compound & case & theory & remark & result \\
\hline
clean ($\bar{1}$11) facet of m-HfO$_2$ & ligand transfer O* + CCl4 → O-CCl3* + Cl*, which hands Cl to a top Hf atom (originally bonded to 6 O), simulation cell with a 1.31 nm² cross-section parallel to the surface & RPBE//r2SCAN+rVV10 & not checked against measurements; a lower path may exist; the ligand ends on another atom; the saddle may be that of another motion & activation barrier (from the adsorbed state) 1.33 eV; transition-state energy (relative to the separated reactants) 1.72 eV; reverse barrier 3.04 eV; overall barrier (largest rise from any state to a later one) 1.72 eV \\
gas-phase reaction Si(CH3)3(N(CH3)2) + Si(NH2)4 → Si(CH3)3(NHSi(NH2)3) + HN(CH3)2 & second reactant: a molecular model of an amino group; surface modeled: silicon nitride & ωB97M-V//ωB97X-D3(BJ) & - & Eckart tunneling factor at the highest transition state (100 °C) 1.1; Eckart tunneling factor at the highest transition state (200 °C) 1.1; Eckart tunneling factor at the highest transition state (300 °C) 1; Eckart tunneling factor at the highest transition state (400 °C) 1 \\
gaseous Ru(allyl)2(CO)2⁺ & doublet, cation of: bis(allyl)dicarbonylruthenium & ωB97X-D3(BJ) & - & Hirshfeld charge on the Ru atom 0.42 e; least positive Hirshfeld charge on one allyl ligand 0.20 e; most positive Hirshfeld charge on one allyl ligand 0.22 e; least positive Hirshfeld charge on one carbonyl ligand 0.08 e; most positive Hirshfeld charge on one carbonyl ligand 0.09 e; Hirshfeld spin population on the Ru atom 0.60 \\
T-phase (P42/nmc) ZrO$_2$ (100) film with 12 layers of metal ions and vacuum on both sides & indices based on a 3.6 × 3.6 × 5.2 Å unit cell, bare surfaces & r2SCAN+rVV10 & not checked against measurements; the k-mesh can miss a band edge & electron affinity (from the bulk band edge, mean of both faces) 1.62 eV \\
non-crystalline In–Ga–Zn oxide with [In]:[Ga]:[Zn] = 3:1:2 & In atom (bonded to 5 O at 2.12 to 2.18 Å), defect-free, melt-quenched sample 7 & r2SCAN with semicore states & such values missed their lab check, which had only other elements; a learned potential made the glass & quadrupole coupling C_Q of ¹¹⁵In 196 MHz \\
reaction [Pb(H$_2$O)$_6$]²⁺ + C$_4$H$_4$O$_6$²⁻ ⇌ [Pb(C$_4$H$_4$O$_6$)(H$_2$O)] + 5 H$_2$O in aqueous solution & ligand, in any protonation state: L-tartrate & DLPNO-CCSD(T)/CBS//B3LYP-D4 plus ωB97M-V/SMD solvation with no outer waters & the same calculation in ωB97M-V/SMD missed its lab check; the method's mean absolute error on like measurements is 9.5 log units & log10 of the binding constant at 25 °C 14.9 \\
bare W(110) & surface W atom (bonded to 10 W, and to 2 C of the adsorbate; 0.1 Å above the adsorbate-free surface's top heavy atom) beside intact adsorbed Ru(EtCp)2, coverage 0.88 per nm² & RPBE ΔSCF on r2SCAN+rVV10 geometries & its lab check passed, but had no case like this; partly dissociated, with a bond stretched by over 18% & core-level W 4f7/2 binding energy (from the Fermi level, calibrated to one measured line) 31.28 eV; core-level W 4f7/2 binding-energy shift (relative to the substrate's own line) -0.11 eV \\
aqueous cleavage of the Si-O bond of SiF-O at a corner of the cage Si4O6, whose other corners bear H (a cluster model of SiO2) by HF & 3 additional explicit water molecules, 1 M etchant, associative mechanism & PBE0-D3(BJ)/SMD//B3LYP-D4 & this method missed its lab check & Gibbs energy barrier at 25 °C (largest rise from the reactants or any minimum reached first) 39.6 kJ/mol; log10 of the Eyring rate per bond in s⁻¹ (25 °C, 1 mol/L of etchant) 5.8 \\
Si & Cr interstitial, charge +1, spin 5/2, about Td symmetry, nucleus: Cr with 10 Si at 2.47 to 2.76 Å, part of the defect and with the most spin & r2SCAN on HSE06 geometries & transition-metal guests' couplings missed their lab check; the orbital term is left out, and may be large; in a test radical the isotropic part was over 25% off the all-electron value & isotropic ⁵³Cr hyperfine coupling a 8.11 MHz; axial ⁵³Cr hyperfine coupling b (A∥ = a + 2b) 0.00 MHz \\
MgCl2(10-14) & reaction Mg* + 2 Cl* + pyridine(g) → Mg vacancy + MgCl2(py)(g) (py = pyridine) at a top Mg atom (originally bonded to 5 Cl), 1.56 nm² cell & RPBE//r2SCAN+rVV10 & not checked against measurements & overall reaction energy per atom removed 0.82 eV \\
gaseous GaCl2(PH3) & name: dichloro(phosphine)gallium & ωB97M-V without VV10//ωB97X-D3(BJ) & not checked against measurements & mean static electronic polarizability 13.9 Å³ \\
gas-phase reaction YCp2(NEtMe) → YCp2 + NEtMe & - & PBE0-D3(BJ) & - & Y-N distance to the leaving ligand in the reactant 2.180 Å; total Wiberg-Mayer bond order to the leaving ligand 0.90; relaxed force constant of the bond that breaks 210 N/m; Bader charge on the leaving ligand in the reactant -0.68 e; electronic dissociation energy to unrelaxed fragments 356 kJ/mol \\